| formula | symmetry | theory | remark | enthalpy of formation [eV atom⁻¹] | lab value |
|---|---|---|---|---|---|
| Fe1 La1 O6 Sc2 | R3, #146 | DFT-r2SCAN | doubtful: it includes the strain energy of another functional's geometry | -3.23 | - |
| NaLaSi4 | Pmmm | DFT-PBE | doubtful: it includes the strain energy of another functional's geometry | -0.22 | - |
| Sb2 Se2 Te1 | R3m, #160 | rev-vdW-DF2 | - | -0.23 | - |
| Li2ZrTeO6 | R3 | DFT (LDA) | doubtful: it includes the strain energy of another functional's geometry | -2.48 | - |
| GeSi3C6 | Cm | PET-MAD-S 1.6 (machine-learned potential) | - | 0.55 | - |
| Re2 Te8 Ti1 W1 | Pm, #6 | PET-OMat-S (machine-learned potential) | doubtful: it includes the strain energy of another functional's geometry | -0.15 | - |
| Hf2 O9 Pb3 Sn1 | Cm, #8 | DFT-PBEsol | - | -2.28 | - |
| Co9 Nb1 Ti1 V1 | P4mm, #99 | DFT-PBEsol | doubtful: it includes the strain energy of another functional's geometry | -0.23 | - |
| Ga1 P2 Sb1 | Ima2, #46 | PET-MAD-S 1.6 (machine-learned potential) | - | -0.09 | - |
| C4 Co4 Eu1 | P4₂/nmc, #137 | PBE+U | - | 0.33 | - |
| B1 Fe1 Pd1 | Ima2, #46 | DFT (LDA) | doubtful: it includes the strain energy of another functional's geometry | -0.12 | - |
| Al2 N3 Y1 | P3̄m1, #164 | PET-MAD-S 1.6 (machine-learned potential) | - | -1.42 | - |
| AlSi2S6 | C222 | MACE-MPA-0 (machine-learned potential) | doubtful: it relaxed to a cell whose proportions differ from the given one's by over 8% | -0.47 | - |
| CdSn3Te4 | Pm-3m | PET-OMat-S (machine-learned potential) | - | -0.29 | - |
| antifluorite magnesium stannide | - | DFT-PBEsol | - | -0.22 | formation enthalpy = -80.4 kJ/mol, or -0.278 eV/atom (298 K, derived from thermodynamic data) |
| As4 Si3 | P6₃/m, #176 | PET-OMat-S (machine-learned potential) | - | 0.21 | - |